First-principles data

Task: estimate the DFT (PBEsol) result for Sc3Ga2InN6 in No. 38 (+2% equibiaxial strain in (001), other strain components zero) (remark: doubtful: the gap is so narrow that the bands may be crossed or inverted).
Answer: calculated band-gap energy 0.14 eV

Task: estimate the HISS result for CoNiAg2Al6 in Amm2.
Answer: calculated band-gap energy 0.00 eV

Task: estimate the HSE06+D3 result for C8H8I4 in P21/c (on the lattice of C8H8Br4).
Answer: calculated band-gap energy 3.42 eV

Q: What does BEEF-vdW give for SnCa2Ba in No. 63 (+1.6% equibiaxial strain in (001), other strain components zero)?
A: The calculated band-gap energy is 0.00 eV.